Calculated properties

## hydroxylated monoclinic HfO₂(-111) surface (2.3 terminal OH/nm², 2.3 bridging OH/nm²), surface Hf atom (bonded to 6 O, and to N of the adsorbate; 1.8 Å below the adsorbate-free surface's top heavy atom; one of 2 alike) beside the adsorbed product of the step O-Hf(NMe2)3* + O3 → O-Hf(NMe2)2(NMeCH2-OOOH)* (earlier: Hf(NMe2)4 binds at O-H and loses NMe2 as HNMe2), adsorbate coverage of 0.76 per nm²
HSE06 ΔSCF on r2SCAN+rVV10 geometries results
remark: its lab check passed, but had no case like this; its calibration, in a metal, may not carry over; the product may have lower forms; less sure for a transition metal in a compound
Hf 4f7/2 BE (vs. E_vac of the adsorbate-free surface, one-point calibration to experiment): 21.37 eV